Computed values

trigonal ordered Hf0.2Ti0.8S2 (P-3m1), (0001) biaxial strain, ε = +1.5% | vdW-DF-cx (remark: doubtful: the gap is so narrow that the bands may be crossed or inverted) | calculated min. direct gap 0.349 eV
orthorhombic SiSe (Cmc21) | hybrid DFT (HSE06) | calculated min. direct gap 1.199 eV
monoclinic ordered Mg0.5Hg0.5S (Cm), (001) biaxial strain, ε = +1% | hybrid DFT (HSE06) | calculated min. direct gap 2.058 eV | energy difference ΔE with respect to the unstrained lattice 1.055 meV per atom | avg. in-plane stress (+ = tension) 0.698 GPa
tetragonal CsBe4As3 (P4/mmm), uniaxial strain ε = -1.5% along [001] | mBEEF | calculated min. direct gap 0.963 eV